Simulation summary

## Au2NaAg5 [Cmmm]
PBEsol results
mean interatomic distance between sodium and its 12 nearest neighbouring atoms: 2.897 Å